Relaxed structures from a DFT study of Ge on Mg's site in MgO (Fm-3m)

They can include metastable forms and reference structures, such as a clean host or a free molecule. Learned potentials proposed many of the starting structures, and made any amorphous part.

A periodic cell (GeMg79O80), relaxed in HSE06:
160
Lattice="4.2038 8.4076 -8.4076 8.4076 8.4076 4.2038 8.4076 -8.4076 4.2038" pbc="T T T"
Mg 4.203 6.286 -6.287
O 6.302 6.308 -6.308
Mg 6.323 8.408 -6.286
O 8.42 8.408 -6.293
O 8.394 2.113 -4.205
Mg 10.491 2.121 -4.204
O 2.102 4.204 -4.204
Mg 4.202 4.199 -4.198
O 6.303 4.206 -4.204
Mg 8.402 4.208 -4.205
O 10.498 4.218 -4.204
O 4.202 6.295 -4.19
Mg 6.303 6.306 -4.2
O 8.404 6.307 -4.204
Mg 10.505 6.31 -4.204
O 6.314 8.408 -4.19
Mg 8.41 8.408 -4.199
O 10.511 8.408 -4.201
O 8.404 10.508 -4.204
Mg 10.505 10.505 -4.204
O 10.498 12.597 -4.204
Mg 6.306 0 -2.102
O 8.394 0 -2.093
Mg 10.49 0 -2.084
O 2.099 2.1 -2.099
Mg 4.208 2.102 -2.1
O 6.306 2.104 -2.102
Mg 8.403 2.102 -2.104
O 10.512 2.099 -2.105
Mg 12.611 2.121 -2.083
O 14.71 2.099 -2.104
O 4.204 4.201 -2.1
Mg 6.306 4.204 -2.102
O 8.408 4.201 -2.104
Mg 10.509 4.208 -2.103
O 12.611 4.218 -2.091
Mg 14.713 4.208 -2.102
O 6.306 6.304 -2.102
Mg 8.408 6.3 -2.106
O 10.51 6.307 -2.104
Mg 12.611 6.31 -2.097
O 14.711 6.307 -2.102
Mg 16.811 6.306 -2.102
Mg 6.306 8.408 -2.102
O 8.411 8.408 -2.107
Mg 10.515 8.408 -2.105
O 12.614 8.408 -2.104
Mg 14.71 8.408 -2.108
Mg 8.408 10.515 -2.106
O 10.51 10.508 -2.104
Mg 12.611 10.505 -2.097
O 14.711 10.508 -2.102
Mg 16.811 10.51 -2.102
Mg 10.509 12.607 -2.103
O 12.611 12.597 -2.091
Mg 14.713 12.607 -2.102
O 12.61 0 -1.977
Mg 6.31 -2.107 0
O 8.408 -2.101 -0.003
Mg 10.509 -2.102 0.004
Ge 0 0 0
O 2.226 0 0.001
Mg 4.245 0 0.003
O 6.31 0 0.003
Mg 8.403 0 0.002
O 10.497 0 0.013
Mg 12.609 0 0.041
Mg 2.121 2.121 0.001
O 4.217 2.113 0.002
Mg 6.31 2.107 0
O 8.408 2.101 -0.003
Mg 10.509 2.102 0.004
O 12.61 2.113 0.014
Mg 14.711 2.102 0.004
Mg 4.209 4.208 0.001
O 6.308 4.206 0
Mg 8.409 4.199 -0.006
O 10.509 4.204 0
Mg 12.61 4.208 0.006
O 14.711 4.201 0
Mg 16.809 4.199 -0.001
Mg 6.308 6.306 -0.004
O 8.409 6.295 -0.014
Mg 10.51 6.306 -0.004
O 12.611 6.307 0.003
Mg 14.709 6.3 0
O 16.801 6.295 -0.002
Mg 18.898 6.286 -0.001
Mg 8.41 8.408 -0.041
O 10.522 8.408 -0.013
Mg 12.616 8.408 -0.003
O 14.709 8.408 -0.003
Mg 16.774 8.408 -0.003
O 18.792 8.408 -0.001
Mg 10.51 10.51 -0.004
O 12.611 10.508 0.003
Mg 14.709 10.515 0
O 8.409 8.408 1.977
O 4.204 -4.204 2.102
Mg 6.306 -4.199 2.102
O 8.408 -4.19 2.091
Mg 10.509 -4.199 2.103
Mg 4.208 -2.102 2.102
O 6.307 -2.1 2.102
Mg 8.408 -2.098 2.097
O 10.509 -2.1 2.104
Mg 12.611 -2.107 2.106
Mg 6.309 0 2.108
O 8.404 0 2.104
Mg 10.504 0 2.105
O 12.608 0 2.107
Mg 4.208 2.102 2.102
O 6.307 2.1 2.102
Mg 8.408 2.098 2.097
O 10.509 2.1 2.104
Mg 12.611 2.107 2.106
O 14.713 2.103 2.102
O 4.204 4.204 2.102
Mg 6.306 4.199 2.102
O 8.408 4.19 2.091
Mg 10.509 4.199 2.102
O 12.611 4.206 2.104
Mg 14.713 4.204 2.102
O 16.815 4.206 2.1
O 6.309 6.308 2.104
Mg 8.408 6.286 2.083
O 10.507 6.308 2.105
Mg 12.616 6.306 2.104
O 14.713 6.304 2.102
Mg 16.811 6.306 2.1
O 18.92 6.308 2.098
Mg 10.529 8.408 2.084
O 12.625 8.408 2.093
O 8.408 -6.18 4.204
Mg 8.407 -4.162 4.204
O 10.521 -4.19 4.204
O 8.408 -2.094 4.204
Mg 10.514 -2.098 4.204
O 12.615 -2.101 4.204
Mg 8.407 0 4.204
O 10.508 0 4.201
Mg 12.609 0 4.199
O 14.704 0 4.19
O 8.408 2.094 4.204
Mg 10.514 2.098 4.204
O 12.615 2.101 4.204
Mg 14.715 2.102 4.199
O 16.817 2.113 4.19
Mg 8.408 4.161 4.204
O 10.52 4.19 4.204
Mg 12.617 4.199 4.205
O 14.715 4.201 4.204
Mg 16.816 4.208 4.198
O 8.408 6.18 4.204
Mg 10.528 6.286 4.204
O 12.625 6.295 4.205
O 12.599 0 6.293
Mg 14.695 0 6.286
O 14.717 2.099 6.308
Mg 16.816 2.121 6.287

A periodic cell (GeMg79O80, charge +1, net moment 1 μB), relaxed in HSE06:
160
Lattice="4.2038 8.4076 -8.4076 8.4076 8.4076 4.2038 8.4076 -8.4076 4.2038" pbc="T T T"
Mg 4.203 6.278 -6.278
O 6.299 6.312 -6.313
Mg 6.333 8.408 -6.278
O 8.408 2.098 -4.204
Mg 10.482 2.13 -4.204
O 2.102 4.204 -4.204
Mg 4.203 4.199 -4.199
O 6.304 4.205 -4.205
Mg 8.402 4.209 -4.204
O 10.513 4.204 -4.205
O 4.203 6.309 -4.204
Mg 6.307 6.303 -4.199
O 8.406 6.307 -4.207
Mg 10.508 6.311 -4.204
O 6.301 8.408 -4.205
Mg 8.412 8.408 -4.201
O 10.508 8.408 -4.205
O 8.406 10.509 -4.207
Mg 10.508 10.505 -4.204
O 10.513 12.611 -4.204
Mg 6.306 0 -2.102
O 8.409 0 -2.107
Mg 10.482 0 -2.075
O 12.611 0 -2.11
O 2.095 2.096 -2.095
Mg 4.209 2.105 -2.103
O 6.306 2.102 -2.102
Mg 8.403 2.105 -2.1
O 10.516 2.096 -2.109
Mg 12.611 2.13 -2.074
O 14.706 2.096 -2.109
O 4.203 4.203 -2.1
Mg 6.306 4.204 -2.102
O 8.409 4.203 -2.104
Mg 10.507 4.21 -2.1
O 12.611 4.204 -2.106
Mg 14.715 4.21 -2.099
O 6.306 6.306 -2.102
Mg 8.408 6.303 -2.106
O 10.509 6.306 -2.103
Mg 12.611 6.311 -2.1
O 14.712 6.306 -2.101
Mg 6.306 8.408 -2.102
O 8.407 8.408 -2.107
Mg 10.512 8.408 -2.107
O 12.61 8.408 -2.101
Mg 14.708 8.408 -2.105
O 16.816 8.408 -2.097
Mg 8.408 10.512 -2.106
O 10.509 10.509 -2.103
Mg 12.611 10.505 -2.1
O 14.712 10.509 -2.101
Mg 10.507 12.606 -2.1
O 12.611 12.612 -2.106
Mg 14.715 12.606 -2.099
Mg 6.31 -2.104 0
O 8.41 -2.101 -0.002
Mg 10.507 -2.104 0.005
Ge 0 0 -0.001
O 2.092 0 0
Mg 4.24 0 0.001
O 6.311 0 -0.001
Mg 8.404 0 0.005
O 10.514 0 -0.001
Mg 12.61 0 0.036
Mg 2.13 2.13 0
O 4.204 2.098 0
Mg 6.31 2.105 0
O 8.41 2.101 -0.002
Mg 10.507 2.104 0.005
O 12.611 2.098 0
Mg 14.715 2.105 0.005
Mg 4.209 4.209 0
O 6.308 4.205 0.001
Mg 8.408 4.199 -0.005
O 10.509 4.204 0
Mg 12.611 4.209 0.005
O 14.711 4.203 -0.001
Mg 16.81 4.199 0
Mg 6.304 6.303 -0.005
O 8.408 6.31 0
Mg 10.512 6.304 -0.005
O 12.609 6.307 0.002
Mg 14.709 6.303 0
O 16.815 6.309 0
Mg 18.89 6.278 0
Mg 8.408 8.408 -0.036
O 10.505 8.408 0.001
Mg 12.615 8.408 -0.005
O 14.708 8.408 0.001
Mg 16.779 8.408 -0.001
O 18.926 8.408 0
Mg 10.512 10.512 -0.005
O 12.609 10.509 0.002
Mg 14.709 10.512 0
O 4.204 -4.204 2.102
Mg 6.304 -4.198 2.099
O 8.408 -4.204 2.106
Mg 10.512 -4.198 2.1
Mg 4.209 -2.104 2.104
O 6.307 -2.101 2.101
Mg 8.408 -2.097 2.1
O 10.51 -2.101 2.103
Mg 12.611 -2.104 2.106
O 4.203 0 2.097
Mg 6.31 0 2.105
O 8.409 0 2.101
Mg 10.506 0 2.107
O 12.612 0 2.107
Mg 4.209 2.104 2.104
O 6.307 2.102 2.101
Mg 8.408 2.097 2.1
O 10.51 2.102 2.103
Mg 12.611 2.105 2.106
O 14.713 2.102 2.102
O 4.204 4.204 2.102
Mg 6.304 4.198 2.099
O 8.408 4.204 2.106
Mg 10.512 4.198 2.1
O 12.61 4.205 2.104
Mg 14.713 4.204 2.102
O 16.816 4.205 2.1
O 6.313 6.312 2.109
Mg 8.408 6.277 2.074
O 10.503 6.312 2.109
Mg 12.616 6.303 2.1
O 14.713 6.306 2.102
Mg 16.81 6.303 2.103
O 18.924 6.312 2.095
O 8.408 8.408 2.112
Mg 10.537 8.408 2.074
O 12.61 8.408 2.107
O 8.408 -6.314 4.204
Mg 8.408 -4.166 4.204
O 10.506 -4.204 4.204
O 8.408 -2.097 4.204
Mg 10.511 -2.097 4.204
O 12.613 -2.101 4.207
Mg 8.408 0 4.204
O 10.51 0 4.205
Mg 12.607 0 4.201
O 14.718 0 4.205
O 8.408 2.097 4.204
Mg 10.511 2.097 4.204
O 12.613 2.101 4.207
Mg 14.712 2.105 4.199
O 16.816 2.098 4.204
Mg 8.408 4.166 4.204
O 10.506 4.204 4.204
Mg 12.617 4.199 4.204
O 14.715 4.203 4.205
Mg 16.816 4.209 4.199
O 8.408 6.314 4.204
Mg 10.537 6.277 4.204
O 12.611 6.309 4.204
Mg 12.606 -2.104 6.303
Mg 14.686 0 6.278
Mg 12.606 2.104 6.303
O 14.72 2.096 6.312
Mg 16.815 2.131 6.278

A periodic cell (GeMg79O80, charge +2), relaxed in HSE06:
160
Lattice="4.2038 8.4076 -8.4076 8.4076 8.4076 4.2038 8.4076 -8.4076 4.2038" pbc="T T T"
Mg 4.204 6.276 -6.277
O 6.294 6.316 -6.318
Mg 6.334 8.408 -6.278
O 8.42 2.083 -4.204
Mg 10.481 2.132 -4.204
O 2.102 4.204 -4.204
Mg 4.203 4.2 -4.199
O 6.302 4.204 -4.207
Mg 8.403 4.208 -4.205
O 10.529 4.192 -4.205
O 4.204 6.325 -4.216
Mg 6.308 6.301 -4.201
O 8.405 6.306 -4.211
Mg 10.506 6.315 -4.206
O 6.284 8.408 -4.22
Mg 8.411 8.408 -4.206
O 10.505 8.408 -4.211
O 8.405 10.509 -4.211
Mg 10.506 10.501 -4.206
O 10.529 12.623 -4.205
O 12.612 0 -2.275
Mg 6.306 0 -2.102
O 8.423 0 -2.123
Mg 10.482 0 -2.073
O 2.09 2.091 -2.09
Mg 4.207 2.106 -2.105
O 6.306 2.099 -2.102
Mg 8.404 2.106 -2.099
O 10.522 2.091 -2.114
Mg 12.611 2.132 -2.073
O 14.701 2.091 -2.114
O 4.201 4.204 -2.098
Mg 6.306 4.204 -2.102
O 8.41 4.204 -2.106
Mg 10.506 4.209 -2.1
O 12.61 4.192 -2.121
Mg 14.715 4.209 -2.098
O 6.306 6.308 -2.102
Mg 8.407 6.302 -2.112
O 10.507 6.306 -2.103
Mg 12.609 6.315 -2.099
O 14.712 6.306 -2.099
Mg 6.306 8.408 -2.102
O 8.403 8.408 -2.116
Mg 10.511 8.408 -2.112
O 12.604 8.408 -2.097
Mg 14.703 8.408 -2.104
O 16.828 8.408 -2.078
Mg 8.407 10.513 -2.112
O 10.507 10.509 -2.103
Mg 12.609 10.501 -2.099
O 14.712 10.509 -2.099
Mg 10.506 12.606 -2.1
O 12.61 12.623 -2.121
Mg 14.715 12.606 -2.098
Mg 8.408 8.408 -0.067
Mg 6.315 -2.106 -0.001
O 8.415 -2.101 -0.002
Mg 10.508 -2.105 0.005
Ge 0 0 0
O 1.929 0 0
Mg 4.27 0 0
O 6.32 0 -0.004
Mg 8.41 0 0.004
O 10.533 0 -0.013
Mg 2.131 2.132 0
O 4.192 2.083 0
Mg 6.315 2.106 -0.001
O 8.415 2.101 -0.002
Mg 10.508 2.105 0.005
O 12.612 2.083 -0.012
Mg 14.716 2.106 0.003
Mg 4.209 4.208 0.001
O 6.309 4.204 0.003
Mg 8.409 4.2 -0.005
O 10.51 4.204 0
Mg 12.61 4.208 0.005
O 14.71 4.204 -0.003
Mg 16.81 4.2 -0.001
Mg 6.303 6.301 -0.003
O 8.407 6.325 0.012
Mg 10.511 6.302 -0.005
O 12.604 6.306 0.002
Mg 14.704 6.302 0.001
O 16.827 6.325 0
Mg 18.888 6.276 0
O 10.486 8.408 0.013
Mg 12.609 8.408 -0.004
O 14.699 8.408 0.004
Mg 16.749 8.408 0
O 19.09 8.408 0
Mg 10.511 10.513 -0.005
O 12.604 10.509 0.002
Mg 14.704 10.513 0.001
Mg 12.611 0 0.067
O 4.204 -4.204 2.102
Mg 6.304 -4.198 2.098
O 8.409 -4.216 2.121
Mg 10.513 -4.198 2.1
Mg 4.209 -2.105 2.104
O 6.307 -2.102 2.099
Mg 8.41 -2.093 2.099
O 10.512 -2.102 2.103
Mg 12.612 -2.106 2.111
O 4.191 0 2.078
Mg 6.316 0 2.104
O 8.415 0 2.097
Mg 10.508 0 2.112
O 12.616 0 2.116
Mg 4.209 2.105 2.104
O 6.307 2.102 2.099
Mg 8.41 2.093 2.099
O 10.512 2.102 2.103
Mg 12.612 2.106 2.111
O 14.713 2.099 2.102
O 4.204 4.204 2.102
Mg 6.304 4.198 2.098
O 8.409 4.216 2.121
Mg 10.513 4.198 2.1
O 12.609 4.204 2.105
Mg 14.713 4.204 2.102
O 16.818 4.204 2.098
O 6.318 6.316 2.114
Mg 8.408 6.276 2.073
O 10.497 6.316 2.114
Mg 12.615 6.301 2.099
O 14.713 6.308 2.102
Mg 16.812 6.301 2.104
O 18.929 6.316 2.09
Mg 10.537 8.408 2.073
O 12.596 8.408 2.123
O 8.408 8.408 2.275
O 8.408 -6.478 4.204
O 10.49 -4.216 4.205
Mg 8.408 -4.135 4.204
O 8.408 -2.091 4.204
Mg 10.513 -2.093 4.206
O 12.614 -2.101 4.211
Mg 8.408 0 4.204
O 10.514 0 4.211
Mg 12.608 0 4.206
O 14.735 0 4.22
O 8.408 2.091 4.204
Mg 10.513 2.093 4.206
O 12.614 2.101 4.211
Mg 14.711 2.106 4.201
O 16.815 2.083 4.216
Mg 8.408 4.135 4.204
O 10.49 4.216 4.205
Mg 12.616 4.2 4.205
O 14.717 4.204 4.206
Mg 16.817 4.208 4.199
Mg 10.539 6.276 4.204
O 12.599 6.325 4.204
O 8.408 6.478 4.204
Mg 12.606 -2.105 6.304
Mg 14.685 0 6.278
Mg 12.606 2.105 6.304
O 14.725 2.091 6.318
Mg 16.815 2.132 6.277

A periodic cell (GeMg79O80, charge +1, net moment 1 μB), relaxed in HSE06:
160
Lattice="4.2038 8.4076 -8.4076 8.4076 8.4076 4.2038 8.4076 -8.4076 4.2038" pbc="T T T"
Mg 4.204 6.278 -6.279
O 6.299 6.312 -6.314
Mg 6.333 8.408 -6.279
O 8.408 2.098 -4.205
Mg 10.482 2.13 -4.205
O 2.102 4.204 -4.205
Mg 4.204 4.199 -4.2
O 6.304 4.205 -4.206
Mg 8.403 4.209 -4.205
O 10.514 4.204 -4.206
O 4.204 6.309 -4.205
Mg 6.308 6.303 -4.2
O 8.406 6.306 -4.208
Mg 10.508 6.311 -4.205
O 6.301 8.408 -4.206
Mg 8.413 8.408 -4.202
O 10.509 8.408 -4.206
O 8.406 10.509 -4.208
Mg 10.508 10.505 -4.205
O 10.514 12.611 -4.206
Mg 6.306 0 -2.103
O 8.41 0 -2.108
Mg 10.483 0 -2.076
O 12.612 0 -2.111
O 2.096 2.096 -2.096
Mg 4.209 2.105 -2.104
O 6.306 2.102 -2.103
Mg 8.403 2.105 -2.101
O 10.517 2.096 -2.11
Mg 12.612 2.13 -2.075
O 14.707 2.096 -2.11
O 4.203 4.203 -2.101
Mg 6.306 4.204 -2.103
O 8.409 4.203 -2.105
Mg 10.507 4.209 -2.101
O 12.611 4.204 -2.107
Mg 14.715 4.209 -2.1
O 6.306 6.306 -2.103
Mg 8.408 6.303 -2.107
O 10.509 6.306 -2.104
Mg 12.611 6.311 -2.101
O 14.713 6.306 -2.102
Mg 6.306 8.408 -2.103
O 8.407 8.408 -2.108
Mg 10.513 8.408 -2.108
O 12.61 8.408 -2.102
Mg 14.709 8.408 -2.106
O 16.816 8.408 -2.098
Mg 8.408 10.512 -2.107
O 10.509 10.509 -2.104
Mg 12.611 10.505 -2.101
O 14.713 10.509 -2.102
Mg 10.507 12.606 -2.101
O 12.611 12.612 -2.107
Mg 14.715 12.606 -2.1
Mg 6.311 -2.104 -0.001
O 8.411 -2.101 -0.003
Mg 10.508 -2.104 0.004
O 2.093 0 -0.001
Mg 4.241 0 0
O 6.311 0 -0.002
Mg 8.405 0 0.004
O 10.515 0 -0.002
Mg 12.611 0 0.035
Mg 2.13 2.13 -0.001
O 4.204 2.098 -0.001
Mg 6.311 2.104 -0.001
O 8.411 2.101 -0.003
Mg 10.508 2.104 0.004
O 12.611 2.098 -0.001
Mg 14.715 2.105 0.004
Mg 4.21 4.209 -0.001
O 6.308 4.205 0
Mg 8.409 4.199 -0.006
O 10.51 4.204 -0.001
Mg 12.611 4.209 0.004
O 14.712 4.203 -0.002
Mg 16.81 4.199 -0.001
Mg 6.305 6.303 -0.006
O 8.409 6.309 -0.001
Mg 10.512 6.303 -0.006
O 12.609 6.306 0.001
Mg 14.709 6.303 -0.001
O 16.816 6.309 -0.002
Mg 18.89 6.277 -0.001
Mg 8.409 8.408 -0.037
O 10.505 8.408 0
Mg 12.615 8.408 -0.006
O 14.709 8.408 0
Mg 16.779 8.408 -0.002
O 18.927 8.407 -0.001
Mg 10.512 10.512 -0.006
O 12.609 10.509 0.001
Mg 14.709 10.512 -0.001
O 4.204 -4.204 2.101
Mg 6.305 -4.198 2.098
O 8.409 -4.204 2.105
Mg 10.513 -4.198 2.099
Mg 4.21 -2.104 2.103
O 6.307 -2.101 2.1
Mg 8.409 -2.097 2.099
O 10.511 -2.101 2.102
Mg 12.612 -2.104 2.105
O 4.203 0 2.096
Mg 6.311 0 2.104
O 8.409 0 2.1
Mg 10.507 0 2.106
O 12.612 0 2.106
Mg 4.209 2.104 2.103
O 6.307 2.101 2.1
Mg 8.409 2.097 2.099
O 10.511 2.101 2.102
Mg 12.612 2.104 2.105
O 14.714 2.102 2.101
O 4.204 4.204 2.101
Mg 6.305 4.198 2.098
O 8.409 4.204 2.105
Mg 10.513 4.198 2.099
O 12.611 4.205 2.103
Mg 14.714 4.204 2.101
O 16.817 4.205 2.099
O 6.313 6.312 2.108
Mg 8.408 6.277 2.073
O 10.503 6.312 2.108
Mg 12.617 6.303 2.099
O 14.714 6.306 2.101
Mg 16.811 6.303 2.102
O 18.924 6.312 2.094
O 8.408 8.407 2.111
Mg 10.538 8.408 2.074
O 12.611 8.408 2.106
O 8.408 -6.314 4.203
Mg 8.408 -4.166 4.203
O 10.506 -4.204 4.203
O 8.408 -2.097 4.203
Mg 10.512 -2.097 4.203
O 12.614 -2.101 4.206
Mg 8.408 0 4.203
O 10.511 0 4.204
Mg 12.607 0 4.199
O 14.719 0 4.204
O 8.408 2.097 4.203
Mg 10.512 2.097 4.203
O 12.614 2.101 4.206
Mg 14.712 2.105 4.198
O 16.816 2.098 4.203
Mg 8.408 4.166 4.203
O 10.506 4.204 4.203
Mg 12.617 4.199 4.203
O 14.716 4.203 4.204
Mg 16.816 4.209 4.198
O 8.408 6.315 4.203
Mg 10.538 6.277 4.203
O 12.612 6.309 4.203
Ge 8.408 8.407 4.202
Mg 12.607 -2.104 6.302
Mg 14.686 0 6.277
Mg 12.607 2.104 6.302
O 14.721 2.096 6.311
Mg 16.816 2.13 6.277

A periodic cell (GeMg79O80), relaxed in HSE06:
160
Lattice="4.2038 8.4076 -8.4076 8.4076 8.4076 4.2038 8.4076 -8.4076 4.2038" pbc="T T T"
Mg 4.204 6.286 -6.288
O 6.303 6.308 -6.309
Mg 6.324 8.408 -6.287
O 8.421 8.408 -6.294
O 8.394 2.113 -4.206
Mg 10.491 2.122 -4.205
O 2.102 4.204 -4.205
Mg 4.203 4.199 -4.199
O 6.304 4.207 -4.205
Mg 8.402 4.208 -4.206
O 10.499 4.218 -4.205
O 4.203 6.295 -4.191
Mg 6.304 6.306 -4.201
O 8.405 6.307 -4.205
Mg 10.505 6.31 -4.205
O 6.315 8.408 -4.191
Mg 8.411 8.408 -4.2
O 10.512 8.408 -4.202
O 8.405 10.509 -4.205
Mg 10.505 10.506 -4.205
O 10.499 12.597 -4.205
Mg 6.306 0 -2.103
O 8.395 0 -2.094
Mg 10.491 0 -2.085
O 2.1 2.1 -2.1
Mg 4.209 2.102 -2.101
O 6.306 2.104 -2.103
Mg 8.404 2.102 -2.105
O 10.513 2.1 -2.106
Mg 12.611 2.121 -2.084
O 14.71 2.099 -2.105
O 4.204 4.201 -2.101
Mg 6.306 4.204 -2.103
O 8.408 4.201 -2.105
Mg 10.51 4.208 -2.104
O 12.611 4.218 -2.092
Mg 14.713 4.208 -2.103
O 6.306 6.304 -2.103
Mg 8.408 6.3 -2.107
O 10.51 6.308 -2.105
Mg 12.612 6.31 -2.098
O 14.712 6.308 -2.103
Mg 6.306 8.408 -2.103
O 8.411 8.408 -2.108
Mg 10.516 8.408 -2.106
O 12.615 8.408 -2.105
Mg 14.711 8.408 -2.109
Mg 8.408 10.515 -2.107
O 10.51 10.508 -2.105
Mg 12.612 10.506 -2.098
O 14.712 10.508 -2.103
Mg 10.51 12.607 -2.104
O 12.611 12.597 -2.092
Mg 14.713 12.607 -2.103
O 12.611 0 -1.978
Mg 6.31 -2.107 -0.001
O 8.408 -2.101 -0.004
Mg 10.51 -2.102 0.003
Ge 0 0 -0.001
O 2.226 0 -0.001
Mg 4.245 0 0.002
O 6.311 0 0.002
Mg 8.404 0 0.001
O 10.497 0 0.012
Mg 12.609 0 0.04
Mg 2.121 2.122 0
O 4.218 2.113 0.001
Mg 6.31 2.107 -0.001
O 8.408 2.101 -0.004
Mg 10.51 2.102 0.003
O 12.61 2.113 0.013
Mg 14.712 2.102 0.003
Mg 4.21 4.208 0
O 6.308 4.207 -0.001
Mg 8.409 4.199 -0.007
O 10.51 4.204 -0.001
Mg 12.611 4.208 0.005
O 14.712 4.201 -0.001
Mg 16.81 4.199 -0.002
Mg 6.308 6.306 -0.005
O 8.41 6.295 -0.015
Mg 10.51 6.306 -0.005
O 12.612 6.307 0.002
Mg 14.71 6.3 -0.001
O 16.802 6.295 -0.003
Mg 18.899 6.286 -0.002
Mg 8.411 8.408 -0.042
O 10.523 8.408 -0.014
Mg 12.616 8.408 -0.004
O 14.709 8.408 -0.004
Mg 16.775 8.408 -0.004
O 18.793 8.408 -0.002
Mg 10.51 10.51 -0.005
O 12.612 10.509 0.002
Mg 14.71 10.515 -0.001
O 8.409 8.408 1.977
O 4.204 -4.204 2.101
Mg 6.307 -4.199 2.101
O 8.409 -4.19 2.09
Mg 10.51 -4.199 2.101
Mg 4.208 -2.102 2.101
O 6.308 -2.1 2.101
Mg 8.408 -2.098 2.096
O 10.51 -2.1 2.103
Mg 12.612 -2.107 2.105
Mg 6.309 0 2.107
O 8.405 0 2.103
Mg 10.504 0 2.104
O 12.609 0 2.106
Mg 4.208 2.102 2.101
O 6.308 2.1 2.101
Mg 8.408 2.098 2.096
O 10.51 2.1 2.103
Mg 12.612 2.107 2.105
O 14.714 2.104 2.101
O 4.204 4.204 2.101
Mg 6.307 4.199 2.101
O 8.409 4.19 2.09
Mg 10.51 4.199 2.102
O 12.612 4.207 2.103
Mg 14.714 4.204 2.101
O 16.816 4.207 2.099
O 6.31 6.308 2.103
Mg 8.409 6.286 2.082
O 10.507 6.308 2.104
Mg 12.616 6.306 2.103
O 14.714 6.304 2.101
Mg 16.811 6.306 2.099
O 18.92 6.308 2.097
Mg 10.529 8.408 2.083
O 12.625 8.408 2.092
O 8.408 -6.181 4.203
Mg 8.408 -4.162 4.203
O 10.521 -4.19 4.203
O 8.408 -2.094 4.203
Mg 10.515 -2.098 4.203
O 12.615 -2.101 4.203
Mg 8.408 0 4.203
O 10.508 0 4.2
Mg 12.609 0 4.198
O 14.705 0 4.189
O 8.408 2.094 4.203
Mg 10.515 2.098 4.203
O 12.615 2.101 4.203
Mg 14.716 2.102 4.198
O 16.817 2.113 4.189
Mg 8.408 4.161 4.203
O 10.521 4.19 4.203
Mg 12.617 4.199 4.204
O 14.716 4.201 4.203
Mg 16.817 4.208 4.197
O 8.408 6.18 4.203
Mg 10.529 6.286 4.203
O 12.626 6.295 4.204
Mg 12.608 -2.102 6.304
O 12.599 0 6.292
Mg 14.696 0 6.285
Mg 12.608 2.102 6.304
O 14.717 2.1 6.307
Mg 16.816 2.122 6.286
